DFT results

Task: estimate the DFT-PBEsol result for neutral Mg on the Zn site (Mg$_{Zn}$) (site 1 of 6) in MgZn$_{3}$O$_{4}$ in P3m1, #156 (48-atom cell, from the pure elements).
Answer: defect formation energy -2.47 eV

Task: estimate the DFT-PBEsol result for a neutral Cu interstitial in AgYO2 in P63/mmc (32-atom cell, from the pure elements).
Answer: defect formation energy 2.10 eV

Q: What does DFT-PBE give for a neutral Hf vacancy (V$_{Hf}$) in cubic strontium hafnium oxide in Pm$\bar{3}$m, #221 (40-atom cell, from the pure elements)?
A: The defect formation energy is 16.29 eV.

Task: estimate the DFT-PBEsol result for neutral Sn on the Ge site (Sn$_{Ge}$) (site 2 of 4) in SnGe$_{4}$Te$_{5}$ in Cm, #8 (30-atom cell, from the pure elements) (remark: doubtful).
Answer: defect formation energy -0.26 eV

Q: What does vdW-DF2 give for a neutral N vacancy (V$_{N}$) (next to 1 Ge) in magnesium germanium nitride in P3m1, #156 (36-atom cell, from the pure elements) (remark: doubtful: it includes the strain energy of another functional's geometry)?
A: The defect formation energy is 1.74 eV.

Q: What does DFT (LDA) give for neutral Ge on the Pd site (Ge$_{Pd}$) in full-Heusler LiPd$_{2}$Ge (32-atom cell, from the pure elements) (remark: doubtful: it includes the strain energy of another functional's geometry)?
A: The defect formation energy is 1.26 eV.

Task: estimate the DFT-PBE result for a neutral Ga-on-Sc antisite (site 2 of 4) in GaSc2N3 in P3m1 (36-atom cell, from the pure elements).
Answer: defect formation energy 2.72 eV

Q: What does DFT-PBEsol give for a neutral Sc vacancy (V$_{Sc}$) in ScCuS$_{2}$ in P3m1, #156 (36-atom cell, from the pure elements) (remark: doubtful: it includes the strain energy of another functional's geometry)?
A: The defect formation energy is 6.81 eV.

Task: estimate the PBE+D3(BJ) result for a neutral P vacancy (V$_{P}$) (next to 1 Ga and 3 In) in In$_{2}$GaP$_{2}$Sb in P3m1, #156 (24-atom cell, from the pure elements) (remark: doubtful: it includes the strain energy of another functional's geometry).
Answer: defect formation energy 1.83 eV

Task: estimate the revTPSS result for a neutral vanadium vacancy (Vac$_{V}$) in vanadium aluminium carbide MAX phase (32-atom cell, from the pure elements) (remark: doubtful: it includes the strain energy of another functional's geometry).
Answer: defect formation energy 4.05 eV

Task: estimate the DFT-PBEsol result for a neutral Zn vacancy in LaPd2Zn in P63/mmc (32-atom cell, from the pure elements).
Answer: defect formation energy 1.90 eV

Task: estimate the PBE+D3(BJ) result for a neutral H interstitial in InGa3Te2S2 in P3m1 (32-atom cell, from the pure elements).
Answer: defect formation energy 1.09 eV

Q: What does PET-OMat-S (machine-learned potential) give for a neutral Si interstitial (Si$_{i}$) in SnGe$_{3}$Si$_{2}$N$_{8}$ in Pm, #6 (28-atom cell, from the pure elements)?
A: The defect formation energy is 3.11 eV.

Task: estimate the DFT-PBEsol result for a neutral Ir interstitial in fcc Ir in Fm-3m (27-atom cell, from the pure elements).
Answer: defect formation energy 11.82 eV

Q: What does SevenNet-0+D3(BJ) (machine-learned potential) give for a neutral Cd vacancy (V$_{Cd}$) in MgCdZn$_{2}$S$_{4}$ in P3m1, #156 (under +1.5% of biaxial strain in the (0001) plane, 32-atom cell, from the pure elements)?
A: The defect formation energy is 3.13 eV.

Q: What does vdW-DF2 give for a neutral Ge interstitial (Ge$_{i}$) in GeSi$_{9}$ in Cm, #8 (30-atom cell, Ge-rich) (remark: doubtful: it includes the strain energy of another functional's geometry)?
A: The defect formation energy is 5.86 eV.

Q: What does rSCAN give for neutral C on the Si site (C$_{Si}$) (site 1 of 2) in Ge$_{3}$Si$_{2}$C in P3m1, #156 (24-atom cell, from the pure elements) (remark: doubtful: it includes the strain energy of another functional's geometry)?
A: The defect formation energy is 1.24 eV.

Task: estimate the DFT-PBEsol result for a neutral Sb vacancy in CoSb3 in Im-3 (32-atom cell, Sb-rich) (remark: doubtful).
Answer: defect formation energy 3.17 eV

Q: What does DFT-PBEsol give for a neutral O interstitial (O$_{i}$) in quartz (silicon(IV) oxide) in P3$_{1}$21, #152 (27-atom cell, O-rich)?
A: The defect formation energy is 1.98 eV.

Task: estimate the MACE-MPA-0 (machine-learned potential) result for a neutral Si vacancy (V$_{Si}$) in cubic perovskite strontium metasilicate (40-atom cell, from the pure elements).
Answer: defect formation energy 10.45 eV

Task: estimate the DFT-PBE result for the neutral H interstitial (H$_{i}$) in cadmium monoxide in F$\bar{4}$3m, #216 (32-atom cell, O-rich) (remark: doubtful).
Answer: defect formation energy -0.45 eV

Task: estimate the DFT-PBEsol result for a neutral Cu vacancy (V$_{Cu}$) in Na$_{2}$Cu$_{2}$TeO$_{6}$ in C2/m, #12 (33-atom cell, from the pure elements).
Answer: defect formation energy 1.53 eV

Q: What does MACE-MPA-0 (machine-learned potential) give for a neutral O vacancy (V$_{O}$) (next to 3 Mg and 1 Zn) in MgCdZn$_{2}$O$_{4}$ in P3m1, #156 (32-atom cell, from the pure elements)?
A: The defect formation energy is 5.66 eV.

Task: estimate the optB86b-vdW result for neutral Ti on the Ta site (Ti$_{Ta}$) in TiNb$_{2}$TaC$_{4}$ in P2/m, #10 (32-atom cell, from the pure elements) (remark: doubtful: it includes the strain energy of another functional's geometry).
Answer: defect formation energy -0.61 eV